DFT results

We ran DFT-r2SCAN on Y2TiTaSi2 in P-4m2 and found that its Bader partial charge averaged over Y sites is 1.53 e, its Bader partial charge averaged over Ti sites is 1.07 e, its Bader partial charge averaged over Ta sites is 0.05 e and its Bader partial charge averaged over Si sites is -2.09 e.

When monoclinic Na₂Zn₃Se₄O₁₂ in C2/c is calculated with DFT-r2SCAN, the energy separation between the two highest valence bands is 0.00 eV.

When monoclinic VCr₃Li₄O₈ in P2/m is calculated with r2SCAN+U, the Bader partial charge averaged over Li sites is 0.90 e, the Bader partial charge averaged over Cr sites is 1.81 e, the Bader partial charge averaged over V sites is 1.90 e and the Bader partial charge averaged over O sites is -1.37 e.

When triclinic C₁₂H₁₈O₂S in P-1 is calculated with r2SCAN+rVV10, the first-neighbor distance r(H–O) is 0.98 angstrom, the first-neighbor distance r(C–H) is 1.09 angstrom, the dNN(C–C) is 1.33 angstrom, the first-neighbor distance r(C–O) is 1.41 angstrom and the first-neighbor distance r(C–S) is 1.80 angstrom.

We ran DFT-r2SCAN on Sc2Fe5CoB2 in P4/mbm and found that its density of states at the Fermi level is 0.69 per eV per atom.

When CeSeS in Immm is calculated with DFT-r2SCAN, the energy above the hull (EAH) is 0.0 meV/atom, the cohesive energy is 5.17 eV atom⁻¹ and the theoretical density is 5.52 g/cc.

When monoclinic AlMg₂Si in P2₁/m is calculated with DFT-r2SCAN, the density of states at the Fermi level is 0.23 per eV per atom.

We ran r2SCAN+rVV10 on Na2PoCl6 in Pnnm and found that its cell volume per atom is 27.3 A^3/atom.

We ran DFT-r2SCAN on trigonal Cu₂CeP₂ in P-3m1 and found that its first-neighbor distance r(Cu–P) is 2.36 angstrom and its first-neighbor distance r(Ce–P) is 2.84 angstrom.

We ran DFT-r2SCAN on ScZr4As5 in Immm and found that its N_3d(EF) of Sc in states/(eV·Sc atom) is 0.50, its N_4d(EF) of Zr in states/(eV·Zr atom) is 0.81, its N_4s(EF) of As in states/(eV·As atom) is 0.008 and its N_4p(EF) of As in states/(eV·As atom) is 0.11.

When hexagonal AlIrPa in P-62m is calculated with DFT-r2SCAN, the Im ε_inter at ħω = 3 eV is 16 and the Im ε_inter at ħω = 5 eV is 12.

When trigonal Hf₄Ge₂CN in P-3m1 is calculated with DFT-r2SCAN, the electric field gradient (EFG) Vzz at nitrogen nuclei is -0.26 ×10²¹ V/m², the EFG asymmetry parameter η at the N site is 0.00, the unsigned quadrupole coupling constant (QCC) of N is 0.127 MHz and the highest-frequency N NQR line is 0.095 MHz.

We ran r2SCAN+rVV10 on orthorhombic Tl₂TaRb₅As₄ in Pnma and found that its per-atom electron population of the occupied As(4s) states is 1.7, its As 4s-band center vs. VBM (occupied states) is -9.46 eV, its per-atom electron population of the occupied As(4p) states is 4.1 and its As 4p-band center vs. VBM (occupied states) is -1.27 eV.

We ran DFT-r2SCAN on Ti6AuBi in Pm-3 and found that its N_3d(EF) of Ti in states/(eV·Ti atom) is 0.82, its N_5d(EF) of Au in states/(eV·Au atom) is 0.068, its N_6s(EF) of Bi in states/(eV·Bi atom) is 0.015 and its N_6p(EF) of Bi in states/(eV·Bi atom) is 0.11.

We ran DFT-r2SCAN on hexagonal WV₂B₆ in P6/mmm and found that its cell volume per atom is 8.1 A^3/atom.

When orthorhombic PdAg₂F₅ in Immm is calculated with DFT-r2SCAN, the separation of the two highest valence bands in the VBM spin channel is 0.76 eV.